Computed values

| Formula | Space group | Case | Functional | Result |
|---|---|---|---|---|
| SrCo₂GeP | #107 | substitutional zinc on the germanium site (Zn_Ge), 1 in 5 | r²SCAN+SOC | near-Fermi-level density of states (DOS, window half-width ≈ 0.4 eV) 0.517 states/eV per atom |
| HfNiGe | #62 | - | r²SCAN+rVV10 | near-Fermi-level density of states (DOS, window half-width ≈ 0.4 eV) 0.352 states/eV per atom |
| Ta₇Mo | #10 | neutral tantalum-on-molybdenum antisite defect (Ta_Mo), 32-atom cell | PBEsol | near-Fermi-level density of states (DOS, window half-width ≈ 0.4 eV) 1.228 states/eV per atom |
| SrIn₅ | #216 | neutral indium interstitial (Inᵢ), 24-atom cell | r²SCAN | near-Fermi-level density of states (DOS, window half-width ≈ 0.4 eV) 0.447 states/eV per atom |
| ordered Sc₅Sb₁.₅As₁.₅ | #189 | neutral scandium-on-arsenic antisite defect (Sc_As), 32-atom cell | r²SCAN | near-Fermi-level density of states (DOS, window half-width ≈ 0.4 eV) 0.854 states/eV per atom |
| V3Pd2 | I4/mmm | neutral Pd vacancy, 25-atom cell | AM05 | near-Fermi-level density of states (DOS, window half-width ≈ 0.4 eV) 0.962 states/eV per atom |
| NbRu₃Ge₂ | #123 | neutral germanium-on-niobium antisite defect (Ge_Nb), 24-atom cell | HSE06 | near-Fermi-level density of states (DOS, window half-width ≈ 0.4 eV) 0.303 states/eV per atom |
| RuPdAs | F-43m | neutral Pd vacancy, 48-atom cell | r²SCAN | near-Fermi-level density of states (DOS, window half-width ≈ 0.4 eV) 0.540 states/eV per atom |
| Ca₆RhPt | #163 | neutral rhodium vacancy defect (Vac_Rh), 32-atom cell | PBEsol | near-Fermi-level density of states (DOS, window half-width ≈ 0.4 eV) 0.618 states/eV per atom |
| MgZnScAs₂ | #156 | - | r²SCAN+D3(BJ) | near-Fermi-level density of states (DOS, window half-width ≈ 0.4 eV) 0.439 states/eV per atom |
| CaRuBN | P4/nmm | Ir substituting for Ru, 25% Ir | vdW-DF3-opt1 | near-Fermi-level density of states (DOS, window half-width ≈ 0.4 eV) 0.465 states/eV per atom |
| MoSi7C8 | P3m1 | B substituting for C (site 2 of 8), 4.17% B | LDA | near-Fermi-level density of states (DOS, window half-width ≈ 0.4 eV) 0.167 states/eV per atom |
| tetragonal perovskite SrNbO₃ | #140 | - | MS-B86bl | near-Fermi-level density of states (DOS, window half-width ≈ 0.4 eV) 0.250 states/eV per atom |
| Y₈Ni | #189 | neutral yttrium vacancy defect (Vac_Y) (13-fold site), 27-atom cell | r²SCAN | near-Fermi-level density of states (DOS, window half-width ≈ 0.4 eV) 1.290 states/eV per atom |
| TiMo₂Se₆ | #156 | - | rVV10 | near-Fermi-level density of states (DOS, window half-width ≈ 0.4 eV) 0.248 states/eV per atom |
| Ti₂Nb₃CN₄ | #187 | neutral carbon interstitial (Cᵢ), 40-atom cell | rev-vdW-DF2 | near-Fermi-level density of states (DOS, window half-width ≈ 0.4 eV) 0.416 states/eV per atom |
| Ge₂Si₃C₃ | #6 | substitutional nitrogen on the carbon site (N_C) (site 1 of 3), 1 in 12 | HISS | near-Fermi-level density of states (DOS, window half-width ≈ 0.4 eV) 0.139 states/eV per atom |
| Zr₂CuSi₄ | #63 | substitutional hafnium on the zirconium site (Hf_Zr) (10-fold site), 12.5% Hf | MS-B86bl | near-Fermi-level density of states (DOS, window half-width ≈ 0.4 eV) 0.254 states/eV per atom |
| Y₄CoCu₃ | #25 | substitutional nickel on the cobalt site (Ni_Co), 1 in 4 | PBEsol | near-Fermi-level density of states (DOS, window half-width ≈ 0.4 eV) 0.805 states/eV per atom |
| Ta4AlS8 | F-43m | - | LDA | near-Fermi-level density of states (DOS, window half-width ≈ 0.4 eV) 0.433 states/eV per atom |
| Ba₂CuO₃ | #71 | substitutional cerium on the barium site (Ce_Ba), 1 in 10 | SG4 | near-Fermi-level density of states (DOS, window half-width ≈ 0.4 eV) 0.412 states/eV per atom |
| MnCoP₆ | #12 | neutral cobalt-on-manganese antisite defect (Co_Mn), 32-atom cell | HSE06 | near-Fermi-level density of states (DOS, window half-width ≈ 0.4 eV) 0.051 states/eV per atom; spin polarization near the Fermi level -77.67 %; total spin magnetic moment of the cell 5.959 μ_B; maximum spin magnetic moment on a single atom 2.245 μ_B |
| Sc₂Pd₂Pb | #127 | neutral lead vacancy defect (Vac_Pb), 30-atom cell | HSE06 | near-Fermi-level density of states (DOS, window half-width ≈ 0.4 eV) 0.467 states/eV per atom |
| MnSn2 | I4/mcm | Lu substituting for Sn, 1 in 16 | PBEsol | near-Fermi-level density of states (DOS, window half-width ≈ 0.4 eV) 0.655 states/eV per atom; spin polarization near the Fermi level -29.45 %; total spin magnetic moment of the cell 16.18 μ_B; maximum spin magnetic moment on a single atom 2.453 μ_B |
| Y2PdGa | Fm-3m | neutral Pd-on-Ga antisite, 32-atom cell | HISS | near-Fermi-level density of states (DOS, window half-width ≈ 0.4 eV) 0.435 states/eV per atom |
| Ca₃Cu₂Al₇ | #12 | - | PBEsol | near-Fermi-level density of states (DOS, window half-width ≈ 0.4 eV) 0.390 states/eV per atom |
| Ti₄VO₈ | #12 | substitutional cobalt on the titanium site (Co_Ti) (site 3 of 3), 1 in 8 | r²SCAN | near-Fermi-level density of states (DOS, window half-width ≈ 0.4 eV) 0.356 states/eV per atom; spin polarization near the Fermi level -9.74 %; total spin magnetic moment of the cell 4.19 μ_B; maximum spin magnetic moment on a single atom 2.177 μ_B |
| Mn4Fe2GeSi | P-4m2 | neutral Ge-on-Mn antisite (site 1 of 3), 32-atom cell | r²SCAN+rVV10 | near-Fermi-level density of states (DOS, window half-width ≈ 0.4 eV) 0.615 states/eV per atom; spin polarization near the Fermi level -6.35 %; total spin magnetic moment of the cell 60.89 μ_B; maximum spin magnetic moment on a single atom 3.305 μ_B |
| δ-Al₃Ni₂ | - | substitutional mercury on the aluminum site (Hg_Al) (11-fold site), 1 in 18 | rev-vdW-DF2 | near-Fermi-level density of states (DOS, window half-width ≈ 0.4 eV) 0.309 states/eV per atom |
| Sr₂PdGa₁₀ | #139 | - | r²SCAN+SOC | near-Fermi-level density of states (DOS, window half-width ≈ 0.4 eV) 0.261 states/eV per atom |
| W2Mo8Cr | C2/m | - | BEEF-vdW | near-Fermi-level density of states (DOS, window half-width ≈ 0.4 eV) 0.678 states/eV per atom |
| Nb4NiP | P4/mcc | neutral P-on-Ni antisite, 24-atom cell | LDA | near-Fermi-level density of states (DOS, window half-width ≈ 0.4 eV) 0.808 states/eV per atom |